Computed values

Within r2SCAN, lithium fluoride (111) in Fm3̄m, #225 (16.1 Å thick slab, stepped cut, 5.64 × 5.64 Å surface cell, γ = 60°, F atom 0.88 Å below the topmost atom on one of the two faces) (remark: a lower structure may be missing; may depend on the slab's thickness) is found to have a Bader charge of -0.91 e and a shortest F-Li distance of 1.772 Å.
Within r2SCAN, potassium tantalum oxide (100) in Pm3̄m, #221 (cubic perovskite structure, 16.0 Å thick slab, stepped termination in a 5.64 Å × 5.64 Å in-plane cell, for the O atom 2.02 Å beneath the topmost atom) (remark: may depend on the slab's thickness) is found to have a Bader charge of -1.27 e and a shortest O-Ta distance of 1.963 Å.
Within r2SCAN, AuSn (101̄0) in P6₃/mmc, #194 (NiAs-type structure, 18.9 Å slab, cut between atomic planes 1.26 Å apart, with Sn outermost on both sides, reconstructed in a cell of 4.36 × 11.21 Å, for the Au atom 1.26 Å below the outermost atom) is found to have a Bader charge of -0.90 e and a shortest Au-Sn distance of 2.738 Å.
Within r2SCAN, the (210) surface of MgO in Fm-3m (15.9 Å slab, with a stepped cut in a cell of 4.20 × 9.38 Å, for the Mg atom 1.80 Å below the outermost atom) is found to have a Bader charge of 1.66 e and a shortest Mg-O distance of 2.029 Å.